DFT results

## clean C54-TiSi2(001) surface, MoO2Cl2 adsorbed on a full inhibitor layer of acetic acid (bound by AcOH → C2H3O2* + H*; 3.2 per nm²), 1.57 nm² supercell
transition-state theory on optB88-vdW//r2SCAN+rVV10 results
remark: not checked against measurements; the slab has a lower form; with estimated vibrations
Arrhenius activation energy of molecular desorption at 400 °C: 1.77 eV
log10 k_des (k_des in s⁻¹) for desorption of the intact molecule at 250 °C: 2.2
log10 k_des (k_des in s⁻¹) for desorption of the intact molecule at 400 °C: 6.0
log10 k_des (k_des in s⁻¹) for desorption of the intact molecule at 550 °C: 8.4

## ferroelectric lithium tantalate, boron-on-oxygen substitution (B_O), each chemical potential set to the energy per atom of the pure element
HSE06 results
remark: not checked against measurements
defect formation energy of the +3 charge state for EF at the valence band edge: -5.31 eV
defect formation energy of the -1 charge state for EF at the valence band edge: 13.10 eV
defect formation energy of the -3 charge state for EF at the valence band edge: 22.34 eV

## N(CH3)2 on the Si-terminated IrSi(011) surface (axes b < a < c)
rev-vdW-DF2 results
shortest adsorbate-to-substrate N–Si bond distance: 1.73 Å
maximum C–H bond distance in the adsorbate: 1.11 Å
length of the C–N bond in the adsorbed state: 1.45 Å

## charge-compensated Mg-doped tetragonal ZrO2 (P42/nmc) with Mg on 3.12% of cation sites and vacancies on 1.56% of O sites, epitaxially strained to the (001) plane of the polar phase at 0% biaxial strain, in its own lowest-energy orientation, single Zr31MgO63 SQS
r2SCAN+rVV10 results
remark: not checked against measurements
shortest pseudocubic lattice parameter: 5.059 Å
intermediate pseudocubic lattice parameter: 5.076 Å
longest pseudocubic lattice parameter: 5.261 Å

## clean W(110), reaction C2H5O* → C2H4 + OH* at a full inhibitor layer of ethanol (bound by EtOH → C2H5O* + ½ H2; 6.7 per nm²), 1.48 nm² supercell
transition-state theory on optB88-vdW//r2SCAN+rVV10 results
remark: r2SCAN+rVV10 missed its lab check on layers' densities and losses; with estimated vibrations
log10 k_fwd (k_fwd in s⁻¹) at 250 °C: 4.8

## F_O in amorphous In-Ga-Zn-O (In:Ga:Zn = 5:1:3), O site with Ga–O = 1.79 Å, Zn–O = 1.88 Å and In–O = 2.10 Å before defect formation
HISS results
remark: a learned potential made the glass; not checked against measurements; one site in one model; includes a lasting rearrangement of the glass
charge-state transition level (+1/-1) under the CBM: -0.92 eV

## O3 on clean Si0.5Ge0.5(100), p(2×2) reconstruction with asymmetric (buckled) dimers, 0.82 intact molecules per nm²
r2SCAN+rVV10 results
remark: one random arrangement of the alloy; at best metastable, as a reacted form is lower in r2SCAN+rVV10
shortest O(adsorbate)-Ge(surface) bond length: 1.87 Å
shortest O(adsorbate)-Si(surface) bond length: 1.69 Å
largest O-O bond length change upon adsorption: 0.268 Å

## Ti(OMe)4 adsorbed on α-quartz SiO2(0001) with 9.7 geminal silanols per nm², 0.70 intact molecules per nm²
r2SCAN+rVV10 results
remark: this method missed its lab check; counts from the monomer, though the vapour can be largely dimers
E_ads (negative for stable adsorption): -1.05 eV

## amorphous In-Ga-Zn oxide (In:Ga:Zn = 2:1:1), Ga atom (bonded to 4 O; 2.43 Å from the defect) at interstitial H (charge -1; as a hydroxyl; nearest metals Ga at 2.4 Å, In at 2.5 Å, In at 2.6 Å, Zn at 2.7 Å and In at 3.0 Å)
r2SCAN results
remark: not checked against measurements; a learned potential made the glass; it may ionize in a larger cell; metals trap two of the electrons, and in HSE06 such forms are almost never as stable as charge +1; without the cell's charged background, about 0.2 eV higher per unit of positive charge; with the core hole its sign may differ
ΔEB(Ga 1s, initial state) with respect to the pristine-film Ga average: -0.15 eV
initial-state gallium 1s core-electron binding energy minus that of the same atom without the defect: 0.01 eV

## diamond cubic silicon, indium–aluminum defect pair (In_Si–Al_Si), charge -1, spin 1/2, about C3v symmetry, nucleus: Si with 4 Si at 2.34 to 2.36 Å, 6.17 Å from the atom with the most spin, mean of 3 alike
HSE06 results
remark: the isotropic part lacks core polarization
smallest-magnitude principal value of the ²⁹Si hyperfine tensor: -12.4 MHz
²⁹Si hyperfine parameter A2 (principal values ordered by magnitude): -13.1 MHz
largest-magnitude principal component of A(²⁹Si): -22.0 MHz

## the aqueous cleavage of the Si-N bond of SiCl(OH)2-NHSiH3 (a cluster model of nitride with leftover Cl) by acid hydrolysis with H3O⁺, 3 further explicit waters, etchant at 1 mol/L, associative path
LC-ωPBE-D3(BJ)/SMD//B3LYP-D4 results
remark: this method missed its lab check; ωB97M-V's Si-N barriers are far below those from measured etch rates
effective activation Gibbs energy at 25 °C (maximum rise above the lowest preceding minimum, reactants included): 57.4 kJ mol⁻¹
log10 of the reaction rate per bond in 1/s from the Eyring equation at 25 °C with 1 M etchant: 2.7

## gaseous Te(CF3)Cl, name: chloro(trifluoromethyl)tellurium
r2SCAN-D4//ωB97X-D3(BJ) results
remark: not checked against measurements
vertical ionization energy: 9.03 eV
AIE: 8.88 eV
electron affinity (vertical): 1.02 eV
adiabatic electron affinity (EA_a): 2.15 eV
negative-ion vertical detachment energy: 3.46 eV

## [Ga(C3H7NO2)(OH)(H2O)4]2+ in water, octahedral, singlet, ligand bound by 1 carboxyl O, protonated at amine N; ligand, in any protonation state: β-alaninate
ωB97M-V/SMD//B3LYP-D4 with no outer waters results
highest occupied MO energy: -10.728 eV
LUMO energy level (E_LUMO, potentially a diffuse state): 0.319 eV
gas-to-solution transfer energy (continuum solvent model): -878.7 kJ mol⁻¹
dipole moment (origin at the center of mass): 11.12 D

## H2O* + Cl* → HCl* + OH* on Al-terminated Al3Ti(110)
optB88-vdW//rev-vdW-DF2 results
remark: the same calculation in rev-vdW-DF2 missed its lab check; a lower minimum lies just before the saddle
E_act vs. separately adsorbed reactants: 0.51 eV

## reaction Ru(tmm)(CO)3* → Ru(tmm)(CO)2* + CO* on Ru(0001) precovered with 7.5 NH per nm², 1.59 nm² cell, tmm: trimethylenemethane
harmonic transition-state theory on RPBE//rev-vdW-DF2 results
remark: the barrier may be too high, as the path starts above the reactants' lowest state; an earlier saddle may be higher; may be too fast, as any rise to the separated fragments isn't counted
log₁₀ of the reaction probability per gas-surface collision at 300 °C, without blocking by the layer: -13.8

## initially bare bixbyite In2O3(111), after adsorbing 6.8 HCl per nm², removal of one surface atom as H2O(g), 1.78 nm² cell
r2SCAN+rVV10 results
remark: not checked against measurements; a rebuilt layer, which a real surface needn't reach; an upper bound
E_removal (easiest site found, any ligands from the surface): 0.85 eV

## clean Cu(111), reaction Mo(MeCp)(CO)2(NO) → C8H6MoNO3* + H* (by C-H scission; Mo(MeCp)(CO)2(NO) = dicarbonyl(methylcyclopentadienyl)(nitrosyl)molybdenum), 0.88 nm² supercell
rev-vdW-DF2//r2SCAN+rVV10 results
remark: r2SCAN+rVV10 missed its lab check on barriers; a lower path may exist
activation barrier from the adsorbed state: 1.56 eV
ΔETS (vs. separated reactants): 0.82 eV

## gas-phase reaction Al(CH2CHCH2)Cl2 → AlHCl2 + CH2CCH2
transition-state theory on r2SCAN-D4//PBE0-D3(BJ) with Lindemann falloff results
remark: the same calculation in ωB97M-V missed its lab check on main-group rates; a bond opens before this saddle, over an unknown barrier
decadic logarithm of the maximum rate coefficient in s⁻¹ at 300 °C in 100 Pa of N2: -3.5

## amorphous Si3N4 with 4.3 NH2 and 4.3 NH per nm², MoO2Cl2 adsorbed on a full inhibitor layer of benzoic acid (bound by PhCOOH + NH2* → C7H5O2* + NH3; 4.3 per nm²), less one molecule per cell,, 1.16 nm² cell
rev-vdW-DF2//r2SCAN+rVV10 results
remark: not checked against measurements; one patch of a glass that a learned potential made; the slab has a lower form
adsorption energy for molecular (undissociated) adsorption, negative if favorable: -0.52 eV

## PtSi (platinum silicide) (space group Pnma, orthorhombic), unsupported (010) film with a thickness of 0.54 nm, made, 3-layer slab at 300 K, current in the [001] direction
PBEsol on rescaled r2SCAN geometries results
remark: not checked against measurements
Sharvin conductance per width GSh/W at a Fermi-level offset of -0.2 eV: 3.38 G₀/nm
Sharvin conductance per width GSh/W at a Fermi-level offset of -0.1 eV: 3.35 G₀/nm
Sharvin conductance per width GSh/W at a Fermi-level offset of +0.1 eV: 3.08 G₀/nm
Sharvin conductance per width GSh/W at a Fermi-level offset of +0.2 eV: 3.23 G₀/nm

## Si-terminated TiSi(210) slab with SiBrCl adsorbed (bulk axes b < c < a)
rev-vdW-DF2 results
remark: this method missed its lab check
E_f (vs. HCl(g), SiH4(g), HBr(g), H2(g)): -2.80 eV

## V-doped 2H-MoS2 (P63/mmc, 12.5% of Mo sites substituted, 2.3×10²¹ cm⁻³), non-SOC calculation, bulk layered phase, ordered array of charge-neutral dopants, undoped lattice constants from r2SCAN+rVV10
HSE06 on r2SCAN+rVV10 geometries results
remark: not checked against measurements
shift with doping of the lowest-lying state of the split conduction band minimum (CBM): 0.104 eV
unfolding weight of the lowest-energy CBM sublevel: 74 %
E(2nd-lowest split CBM level, doped) − E_CBM(undoped): 0.180 eV
unfolding weight of the second CBM sublevel in order of increasing energy: 23 %

## the gas-phase dissociative ionization e⁻ + WCl2Br2 → WClBr2⁺ + Cl + 2 e⁻
PBE0-D3(BJ)//ωB97X-D3(BJ) results
remark: not checked against measurements; a ground state's spin is unsure
0 K thermochemical threshold energy: 11.92 eV

## coordination of the C2H4NO2⁻ anion to [Au(H2O)2]⁺ in water to yield neutral [Au(C2H4NO2)(H2O)] and release one H2O, ligand, in any protonation state: glycinate
ωB97M-V/C-PCM//B3LYP-D4 with no outer waters results
remark: the same calculation in ωB97M-V/SMD missed its lab check
log₁₀ K_bind (25 °C): 18.0